gas-phase protolysis Cu(P(CH3)3)Cp + HCOOH → Cu(P(CH3)3)(HCOO) + CpH by ωB97M-V//ωB97X-D3(BJ) (remark: this method missed its lab check on activation energies) → activation enthalpy at 298 K relative to the separated reactants on the singlet surface 21.7 kJ mol⁻¹
amorphous In-Zn oxide (In:Zn = 5:1), O atom (neighbours In at 2.14 Å (which has 6 O), In at 2.19 Å (6 O), In at 2.21 Å (6 O), In at 2.24 Å (4 O); 2.81 Å from the defect) at an O vacancy with one H 2.5 Å away (charge 0; as H on metal; the missing O was bonded to 3 In and 1 Zn; the metals nearest to the vacant site are In at 2.0 Å, In at 2.4 Å, In at 2.5 Å, In at 2.5 Å and Zn at 3.7 Å) by LAK on r²SCAN geometries (remark: a learned potential made the glass; it may ionize in a larger cell; this form is never the stable one in HSE06) → local s spin magnetization inside the PAW sphere 0.007 electrons, p-projected spin density integrated over the atomic PAW sphere 0.057 electrons
monoclinic HfO2 [P21/c], interstitial Co, charge -1 by r2SCAN (remark: such values missed their lab check, which had only other elements; the frozen core may make Hf's shifts 10 to 20% too large) → Hf 4f initial-state CLS (binding-energy scale, perfect-crystal reference) of one atom at a distance of 4.8 Å from the defect centre -0.41 eV
sapphire (Al2O3), defect pair of a magnesium atom occupying an aluminum lattice site and an interstitial copper atom, most stable geometry for each charge state by HSE06 (remark: the supercell may bias an open shell's anisotropy; not checked against measurements) → ∂E^f/∂ε_biax, (001) plane, tensile ε > 0, q = +1, EF = VBM -95 meV/%, strain derivative of the defect formation energy for uniaxial stress along [100] (tensile strain positive), charge state +1, EF at the VBM, minimum over defect orientations -65 meV/%, upper limit over orientations of the formation energy vs. tensile strain slope, uniaxial stress along [100], charge +1, Fermi energy at the valence band edge -15 meV/%
clean rutile SnO2(110), ordered monolayer of the phosphonic acid C6H6F9O3P (R-PO(OH)2 → RPO3H* + H*, R = 1H,1H,2H,2H-perfluorohexyl, H* on a surface anion), molecular coverage 3.11 nm⁻², 2 per periodic cell by BEEF-vdW on rev-vdW-DF2 geometries (remark: this kind of calculation missed its lab check; sensitive to the slab's thickness; such changes were mostly too negative; a proton has passed between the heads, so the equation gives their average form) → coating-induced work function change Δφ from the vacuum level shift under flat-band conditions 0.20 eV
molecule of O2 occupying an interstice in an amorphous oxide of In and Zn in the atomic ratio 1:5, at a site beside a void where it rests at charge 0 as a triplet O2 molecule, with O bonded to Zn at 2.33 Å, Zn at 2.38 Å, Zn at 2.41 Å, and O bonded to Zn at 2.23 Å, Zn at 2.45 Å, Fermi level at the conduction band minimum, against O2 gas by DD-PBE0 (remark: a learned potential made the glass; not checked against measurements, and a related check on crystals missed; without dispersion; one site in one model) → formation energy in charge state -1 0.92 eV, formation energy in charge state -2 0.41 eV
InGaZnO4 (R3m) with Mn on 11.1% of the Ga sites (1.4×10²¹ cm⁻³), crystal with Ga and Zn in separate layers, periodic array of neutral dopants, at the undoped r2SCAN lattice, no spin-orbit coupling by HSE06 on r²SCAN geometries (remark: not checked against measurements) → theoretical undoped band-gap energy Eg0 2.995 eV
anion-substituted WZ AlN ([As] = 2.08% of anions), fully relaxed Al48N47As supercell, single-domain by LDA (remark: not checked against measurements) → e33 1.66 C/m2, e31 -0.65 C/m2, e15 -0.36 C/m2, e31,f piezoelectric coefficient of a substrate-clamped film -1.15 C/m2